DFT results

Task: estimate the HSE06 result for a Si vacancy with added H near the interface of SiO2 on Si0.75Ge0.25(001) strained to Si (d_int = 0.9 Å (in Si0.75Ge0.25, from interface #1)) (remark: one site in one model; the passivant doesn't stay bonded at the defect; the defect moves or rebonds away from this site; includes a wider rearrangement of the stack; this method missed its lab check).
Answer: 0/-1 trap level above the Si0.75Ge0.25 valence band edge 0.64 eV

Task: estimate the HSE06 result for interstitial hydrogen close to the interface of a HfO2/SiO2 bilayer on (001)-oriented Si0.75Ge0.25 biaxially strained to the Si lattice constant (3.7 Å into the Si0.75Ge0.25 from interface 1, the upper (001) face of Si0.75Ge0.25 against SiO2, bonded to 2 Si at charge +1, bonded to 1 Si at charge -1) (remark: one site in one model; this method missed its lab check).
Answer: +1/0 trap level above the Si0.75Ge0.25 valence band edge 0.53 eV, trap depth below the Si0.75Ge0.25 conduction band edge, +1/0 transition 0.38 eV, +1/0 trap level above the valence band edge of amorphous SiO2 4.76 eV, EC − Et (+1/0, a-SiO2) 2.71 eV, +1/0 trap level above the valence band edge of amorphous HfO2 4.00 eV and EC − Et (+1/0, a-HfO2) 1.55 eV